Compound  Space group  Method  Plasma frequency ω$_p$ [eV]  rms electron group velocity at E$_F$ [×10⁵ m/s]  Interconnect figure of merit ρλ [×10⁻¹⁶ Ω m²]  Lowest plasma frequency ω$_p$ [eV]  ω$_p$,max [eV]  Product of resistivity and electron mean free path along the most favourable axis [×10⁻¹⁶ Ω m²]
Ca$_2$InSn$_5$  Pbam  r2SCAN  5.80  9.12  14.4  5.61  6.02  13.4
ScTi$_2$Ni$_4$Ge$_4$  Immm  r2SCAN  2.25  1.93  23.3  1.75  2.46  20.3